{"formula": "monoclinic H2ZnSiO4", "sg": "No. 6", "xc": "MACE-MPA-0 (machine-learned potential)", "bulk modulus [GPa]": 108}
{"formula": "Al3PAs2", "sg": "P3m1", "xc": "revPBE+D3(BJ)", "elastic constant C13 [GPa]": 41.83, "elastic constant C33 [GPa]": 162.0, "elastic constant C44 [GPa]": 39.52, "Poisson's ratio (Hill average)": 0.267, "Vickers hardness (empirical estimate) [GPa]": 6.808, "longitudinal speed of sound in a polycrystal [km/s]": 6.471}
{"formula": "BaPbSi2O6", "sg": "Amm2", "xc": "SevenNet-0 (machine-learned potential)", "remark": "doubtful: it relaxed to a cell whose proportions differ from the given one's by over 8%", "formation energy [eV/atom]": -2.41}
{"formula": "LaTe", "sg": "P63mc", "experiment": "LaTe (NaCl type, Fm-3m): band gap = 0 eV (a metal, no gap)", "xc": "DFT-PBEsol", "remark": "doubtful: it relaxed to a cell whose proportions differ from the given one's by over 8%", "theoretical band gap [eV]": 0.00}
{"formula": "Sn3Ge3N8", "sg": "P-6", "xc": "PET-OMAD-S+D3(BJ) (machine-learned potential)", "remark": "without LO-TO splitting", "highest zone-center phonon [cm-1]": 839}
{"formula": "hcp Au", "sg": "P63/mmc", "experiment": "Au (cubic, Fm-3m): bulk modulus = 171.7 GPa (298 K, adiabatic)", "xc": "DFT-PBE", "bulk modulus [GPa]": 138}
{"formula": "monoclinic Ru2PtCoSi4", "sg": "No. 6", "xc": "DFT-PBE", "magnetic moment [μB/atom]": 0.04}
{"formula": "monoclinic TiPtSi2", "sg": "No. 6", "case": "+3% strain applied along the [100] axis", "xc": "DFT-PBE", "density of states within about 0.4 eV of the Fermi level [states/eV per atom]": 0.621}
{"formula": "CsCl-type MgAu", "xc": "DFT (LDA)", "density of states within about 0.2 eV of the Fermi level [states/eV per atom]": 0.264, "mean Fermi velocity [10⁵ m/s]": 13.13, "shear modulus (Hill average) [GPa]": 34.78, "Young's modulus (Hill average) [GPa]": 93.81, "elastic constant C11 [GPa]": 121.8, "elastic constant C12 [GPa]": 93.97}
{"formula": "ReWS2Se2", "sg": "P3m1", "xc": "PBE+D3(BJ)", "volume [Å³/atom]": 18.2}
{"formula": "orthorhombic RuCoNi2Si8", "sg": "No. 65", "xc": "DFT-PBE", "theoretical band gap [eV]": 0.00}
{"formula": "orthorhombic ZrTa3Si4", "sg": "No. 25", "xc": "DFT-r2SCAN", "density of states within about 0.2 eV of the Fermi level [states/eV per atom]": 0.421}
{"formula": "monoclinic InAlGa2As2Bi2", "sg": "No. 6", "xc": "PBE+D3(BJ)+SOC", "remark": "doubtful: it includes the strain energy of another functional's geometry", "formation energy [eV/atom]": -0.03}
{"formula": "ReSb4", "sg": "P-1", "case": "-0.5% biaxial strain in the (100) plane", "xc": "DFT-PBE", "density of states within about 0.2 eV of the Fermi level [states/eV per atom]": 0.344}
{"formula": "orthorhombic MgCdZn2O4", "sg": "No. 38", "case": "-0.75% strain applied along the [010] axis", "xc": "DFT-PBE", "remark": "doubtful", "static dielectric constant": 9.7}
{"formula": "CdZn2Te3", "sg": "P3m1", "xc": "Stillinger-Weber (force field)", "elastic constant C44 [GPa]": 16.99, "Poisson's ratio (Hill average)": 0.318, "longitudinal speed of sound in a polycrystal [km/s]": 3.665, "transverse speed of sound in a polycrystal [km/s]": 1.892, "elastic Debye temperature [K]": 202.7}
{"formula": "hcp Ti", "case": "-2.4% (10-10) biaxial strain, out-of-plane dimension fixed", "xc": "GFN1-xTB (tight binding)", "energy relative to the unstrained cell [meV/atom]": 21.91, "mean in-plane stress, positive in tension [GPa]": -9.204}
{"formula": "tetragonal CaBGeN", "sg": "No. 129", "xc": "LAK", "density of states within about 0.2 eV of the Fermi level [states/eV per atom]": 0.148}
{"formula": "hexagonal InVTe2Se2", "sg": "No. 187", "xc": "PBE+D3(BJ)", "formation energy [eV/atom]": -0.20}
{"formula": "trigonal GaAlP2", "sg": "No. 156", "case": "P3m1-ordered, unlike-pair fraction 50%", "xc": "RPBE", "energy relative to the P3m1 order with 38% unlike pairs [meV/atom]": 0.370}
{"formula": "Al6P4SbAs", "sg": "Cm", "xc": "DFT-PBEsol", "mean distance from the Al site to its 4 nearest neighbours [Å]": 2.433}
{"formula": "Y2Sc3In2N7", "sg": "R3m", "case": "+1% biaxial strain in the (0001) plane", "xc": "DFT-PBEsol", "volume [Å³/atom]": 12.6}
{"formula": "ZrGe2SiO8", "sg": "Cmmm", "xc": "DFT-PBE", "volume [Å³/atom]": 10.1}
{"formula": "defect chalcopyrite ZnGa2Se4", "sg": "I-4", "xc": "GLLB-SC", "hole mass (harmonic mean over directions) [m_e]": 0.351}